Calculated properties

Compound  Functional  Remark  Defect segregation energy with respect to bulk NiSi2 (negative = bound) [eV]
diffusion of the pair of substitutional B and a vacancy on Si sites along the Σ11 (113)[1-10] symmetric tilt grain boundary in fluorite NiSi2  DFT-r2SCAN  not checked against measurements  -1.07